Within r2SCAN meta-GGA, orthorhombic Ti$_{2}$Ge in No. 62 is found to have a mass density of 5.66 g cm⁻³, a signed distance to the hull of all other phases (positive above) of 37 meV per atom, a crystal binding energy relative to isolated atoms of 5.05 eV atom⁻¹ and an electronic DOS g(E$_{F}$) of 0.49 per eV per atom.

cubic Mg$_{3}$GaN in No. 221 was studied in r2SCAN meta-GGA, where its mass density equals 3.37 g cm⁻³, its signed distance to the hull of all other phases (positive above) equals 91 meV per atom, its crystal binding energy relative to isolated atoms equals 3.00 eV atom⁻¹ and its electronic DOS g(E$_{F}$) equals 0.27 per eV per atom.

cubic Mn$_{4}$GaSe$_{4}$S$_{4}$ in No. 216 was studied in r2SCAN+rVV10, where its mass density equals 4.77 g cm⁻³, its signed distance to the hull of all other phases (positive above) equals 27 meV per atom, its crystal binding energy relative to isolated atoms equals 3.87 eV atom⁻¹ and its electronic DOS g(E$_{F}$) equals 0.28 per eV per atom.

Within r2SCAN meta-GGA, rhombohedral NiGa$_{32}$As$_{32}$ in No. 160 is found to have a mass density of 5.32 g cm⁻³, a signed distance to the hull of all other phases (positive above) of 28 meV per atom and a crystal binding energy relative to isolated atoms of 3.30 eV atom⁻¹.

Within r2SCAN+rVV10, monoclinic Cs$_{10}$LiBiCu$_{4}$Nb$_{4}$Te$_{20}$ in No. 5 is found to have a mass density of 5.00 g cm⁻³, a signed distance to the hull of all other phases (positive above) of 39 meV per atom and a crystal binding energy relative to isolated atoms of 3.44 eV atom⁻¹.

Within r2SCAN+rVV10, MgPdO3 in R-3 is found to have a mass density of 5.69 g cm⁻³, a signed distance to the hull of all other phases (positive above) of 12 meV per atom and a crystal binding energy relative to isolated atoms of 4.51 eV atom⁻¹.

Within r2SCAN meta-GGA, orthorhombic Rh$_{3}$In$_{6}$Te in No. 42 is found to have a mass density of 8.94 g cm⁻³, a signed distance to the hull of all other phases (positive above) of 29 meV per atom, a crystal binding energy relative to isolated atoms of 3.74 eV atom⁻¹ and an electronic DOS g(E$_{F}$) of 0.28 per eV per atom.

Within r2SCAN+rVV10, trigonal Na$_{4}$BeC$_{12}$H$_{4}$(BH$_{4}$) in No. 156 is found to have a mass density of 1.73 g cm⁻³, a signed distance to the hull of all other phases (positive above) of 67 meV per atom, a crystal binding energy relative to isolated atoms of 4.96 eV atom⁻¹ and an electronic DOS g(E$_{F}$) of 0.11 per eV per atom.

Within r2SCAN+rVV10, rhombohedral LiBiTe$_{2}$ in No. 166 is found to have a mass density of 6.68 g cm⁻³, a signed distance to the hull of all other phases (positive above) of 6 meV per atom and a crystal binding energy relative to isolated atoms of 2.90 eV atom⁻¹.

Within r2SCAN+rVV10, rhombohedral Sc$_{2}$PdSb$_{2}$ in No. 160 is found to have a mass density of 6.32 g cm⁻³, a signed distance to the hull of all other phases (positive above) of 61 meV per atom, a crystal binding energy relative to isolated atoms of 4.77 eV atom⁻¹ and an electronic DOS g(E$_{F}$) of 0.19 per eV per atom.

cubic NaMg$_{3}$AlTe$_{5}$ in No. 198 was studied in r2SCAN+rVV10, where its mass density equals 3.99 g cm⁻³, its signed distance to the hull of all other phases (positive above) equals 30 meV per atom and its crystal binding energy relative to isolated atoms equals 3.20 eV atom⁻¹.

triclinic Ga$_{15}$TiSn$_{7}$IrO$_{40}$ in No. 1 was studied in r2SCANh, where its mass density equals 6.03 g cm⁻³.

marcasite-type CuSe$_{2}$ was studied in r2SCAN meta-GGA, where its mass density equals 6.28 g cm⁻³, its signed distance to the hull of all other phases (positive above) equals 3 meV per atom, its crystal binding energy relative to isolated atoms equals 3.12 eV atom⁻¹ and its electronic DOS g(E$_{F}$) equals 0.46 per eV per atom.

Cs2NaAlAs2 in Ibam was studied in r2SCAN+rVV10, where its mass density equals 4.25 g cm⁻³, its signed distance to the hull of all other phases (positive above) equals -66 meV per atom and its crystal binding energy relative to isolated atoms equals 2.85 eV atom⁻¹.

Within r2SCAN+rVV10, trigonal Li$_{2}$TiAs$_{2}$ in No. 164 is found to have a mass density of 4.16 g cm⁻³, a signed distance to the hull of all other phases (positive above) of 37 meV per atom, a crystal binding energy relative to isolated atoms of 3.69 eV atom⁻¹ and an electronic DOS g(E$_{F}$) of 0.18 per eV per atom.

Y2GeTe4 in R-3m was studied in r2SCAN+D4, where its mass density equals 5.51 g cm⁻³.

rhombohedral SnNbS$_{2}$ in No. 166 was studied in r2SCAN+rVV10, where its mass density equals 5.38 g cm⁻³, its signed distance to the hull of all other phases (positive above) equals 108 meV per atom, its crystal binding energy relative to isolated atoms equals 5.01 eV atom⁻¹ and its electronic DOS g(E$_{F}$) equals 0.58 per eV per atom. Experiment gives SnNbS2 (P63/mmc) a density of 5.51 g/cm³ (X-ray density, X-ray powder diffraction).

Within r2SCAN+rVV10, monoclinic PtW$_{7}$F$_{48}$ in No. 6 is found to have a mass density of 5.26 g cm⁻³, a signed distance to the hull of all other phases (positive above) of 1 meV per atom and a crystal binding energy relative to isolated atoms of 4.59 eV atom⁻¹.

orthorhombic Tl$_{2}$SiO$_{5}$ in No. 58 was studied in r2SCAN meta-GGA, where its mass density equals 6.87 g cm⁻³, its signed distance to the hull of all other phases (positive above) equals 93 meV per atom and its crystal binding energy relative to isolated atoms equals 4.41 eV atom⁻¹.

beta-Ag$_{3}$VO$_{4}$ was studied in r2SCAN+rVV10, where its mass density equals 6.11 g cm⁻³, its signed distance to the hull of all other phases (positive above) equals 46 meV per atom and its crystal binding energy relative to isolated atoms equals 4.46 eV atom⁻¹.

monoclinic HfV$_{2}$O$_{7}$ in No. 4 was studied in r2SCAN meta-GGA, where its mass density equals 4.38 g cm⁻³ and its crystal binding energy relative to isolated atoms equals 6.45 eV atom⁻¹.

Within r2SCAN meta-GGA, NiGaSi in Pnma is found to have a mass density of 6.39 g cm⁻³, a signed distance to the hull of all other phases (positive above) of 80 meV per atom, a crystal binding energy relative to isolated atoms of 4.35 eV atom⁻¹ and an electronic DOS g(E$_{F}$) of 0.22 per eV per atom.

Within r2SCAN+rVV10, tetragonal K$_{4}$Hg$_{2}$PoSe in No. 141 is found to have a mass density of 5.34 g cm⁻³, a signed distance to the hull of all other phases (positive above) of 15 meV per atom and a crystal binding energy relative to isolated atoms of 2.17 eV atom⁻¹.

tetragonal Sr$_{2}$Rh$_{4}$B in No. 139 was studied in r2SCAN meta-GGA, where its mass density equals 7.25 g cm⁻³, its signed distance to the hull of all other phases (positive above) equals 263 meV per atom, its crystal binding energy relative to isolated atoms equals 4.66 eV atom⁻¹ and its electronic DOS g(E$_{F}$) equals 0.87 per eV per atom.